Calculated properties

formula; case; functional; remark; +3/+1 CTL referenced to the VBM of amorphous In₂O₃ [eV]
vacant O site with 2 N occupying 2 adjacent O sites, near the amorphous HfO₂/amorphous In₂O₃ interface; distance from interface 1 into the amorphous In₂O₃: 2.4 Å; HSE06; "one site in one model; the glass itself may hold the carrier; this method missed its lab check"; 1.71